Simulation summary

1. diamond-cubic germanium in Fd3̄m, cubic, Crᵢ center, charge state +1, 5 unpaired electrons, free-carrier scattering neglected, defect concentration 1 × 10²⁰ cm⁻³: PBEsol (partly with r2SCAN force constants) + T-matrix and Boltzmann transport (remark: the same calculation in r2SCAN missed its lab check on dopants that give free carriers; leaves out scattering by the defect's spin or reorientation; the host's gap nearly or wholly closes in this functional; rough, as an atom is too loosely held to be harmonic; sensitive to a small gap between the defect's levels) lattice thermal conductivity at 300 K (with only the defect's force-constant change, as if it had no mass) 29.6 W/(m K)
2. bixbyite In2O3 in Ia-3, Ru on In's site, S6-symmetric In site, charge +2, 3 unpaired electrons, no free-carrier scattering, 1e20 defects/cm³: HSE06 (partly with r2SCAN force constants) + T-matrix and Boltzmann transport (remark: the same calculation in r2SCAN missed its lab check on dopants that give free carriers; the defect's scattering is probably a little low; leaves out scattering by the defect's spin or reorientation; the change in the bonds probably reaches beyond the atoms calculated) lattice thermal conductivity at 300 K (free paths limited by boundaries to 20 nm) 3.48 W/(m K), lattice thermal conductivity at 300 K (free paths limited by boundaries to 100 nm) 5.67 W/(m K), lattice thermal conductivity at 300 K (free paths limited by boundaries to 1000 nm) 9.45 W/(m K)
3. α-aluminum(III) oxide, C_Al center, direction-averaged, defect charge -1, carrier-phonon scattering not included: PBEsol (partly with r2SCAN force constants) + T-matrix and Boltzmann transport (remark: the same calculation in r2SCAN missed its lab check on dopants that give free carriers; the defect's scattering is probably a little low) lattice thermal conductivity at 300 K (1e17 defects/cm³) 36.4 W/(m K), lattice thermal conductivity at 300 K (1e18 defects/cm³) 36.3 W/(m K), lattice thermal conductivity at 300 K (1e19 defects/cm³) 35.1 W/(m K), lattice thermal conductivity at 300 K (1e20 defects/cm³) 27.9 W/(m K), lattice thermal conductivity at 300 K (1e21 defects/cm³) 14.8 W/(m K)
4. IGZO (ZnInGaO₄) in R3m, rhombohedral, Co_In center, ordered model, q = +1, S = 1/2, without phonon-carrier scattering, n_def = 1×10²⁰ cm⁻³: HSE06 (partly with r2SCAN force constants) + T-matrix and Boltzmann transport (remark: the same calculation in r2SCAN missed its lab check on dopants that give free carriers; the defect's scattering is probably a little low; leaves out scattering by the defect's spin or reorientation; the change in the bonds probably reaches beyond the atoms calculated; the real, disordered material conducts heat much less well) lattice thermal conductivity at 300 K (perpendicular to c) 24.6 W/(m K), lattice thermal conductivity at 300 K (along c) 16.4 W/(m K)
5. B1 magnesium monoxide, B_O center, charge-neutral, N↑ − N↓ = 3: PBEsol (partly with r2SCAN force constants) + T-matrix and Boltzmann transport (remark: the same calculation in r2SCAN missed its lab check; leaves out scattering by the defect's spin or reorientation) lattice thermal conductivity at 300 K (1e17 defects/cm³) 54.2 W/(m K), lattice thermal conductivity at 300 K (1e18 defects/cm³) 54.1 W/(m K), lattice thermal conductivity at 300 K (1e19 defects/cm³) 53.1 W/(m K), lattice thermal conductivity at 300 K (1e20 defects/cm³) 45.9 W/(m K), lattice thermal conductivity at 300 K (1e21 defects/cm³) 27.8 W/(m K)
6. wurtzite zinc monoxide, Ag_Zn center, direction-averaged, defect charge -1, carrier-phonon scattering not included: PBEsol (partly with r2SCAN force constants) + T-matrix and Boltzmann transport (remark: the same calculation in r2SCAN missed its lab check on dopants that give free carriers; the defect's scattering is probably a little low; rough, as an atom is too loosely held to be harmonic) lattice thermal conductivity at 300 K (1e17 defects/cm³) 46.3 W/(m K), lattice thermal conductivity at 300 K (1e18 defects/cm³) 45.5 W/(m K), lattice thermal conductivity at 300 K (1e19 defects/cm³) 40.6 W/(m K), lattice thermal conductivity at 300 K (1e20 defects/cm³) 25.0 W/(m K), lattice thermal conductivity at 300 K (1e21 defects/cm³) 8.78 W/(m K)
7. β-gallium sesquioxide, Alᵢ center, direction-averaged, defect charge +3, carrier-phonon scattering not included: PBEsol (partly with r2SCAN force constants) + T-matrix and Boltzmann transport (remark: the same calculation in r2SCAN missed its lab check on dopants that give free carriers; the defect's scattering is probably a little low) lattice thermal conductivity at 300 K (1e17 defects/cm³) 17.0 W/(m K), lattice thermal conductivity at 300 K (1e18 defects/cm³) 16.8 W/(m K), lattice thermal conductivity at 300 K (1e19 defects/cm³) 15.9 W/(m K), lattice thermal conductivity at 300 K (1e20 defects/cm³) 11.4 W/(m K), lattice thermal conductivity at 300 K (1e21 defects/cm³) 5.69 W/(m K)
8. diamond cubic elemental silicon in Fd3̄m, cubic, Nᵢ center, net charge -1 per defect, number density 1 x 10^20/cm^3, scattering by free charge carriers excluded: r2SCAN + T-matrix and Boltzmann transport (remark: this method missed its lab check on dopants that give free carriers; rough, as an atom is too loosely held to be harmonic; its structure depends on the supercell's size) lattice thermal conductivity at 300 K (with only the defect's force-constant change, as if it had no mass) 107 W/(m K)